Simulation summary

Compound & Case & Functional & Remark & E_ads for reactive adsorption from the gas phase (negative if exothermic) [eV] \\
\hline
octafluorocyclobutane adsorbed on bare TiN(100) & coverage 0.86 per nm², reacted: split into C4F6 (on Ti) and 2 × F (on Ti), 2 C-F bonds opened & vdW-DF2 & the same calculation in r2SCAN+rVV10 missed its lab check; other products may be lower & -4.83 \\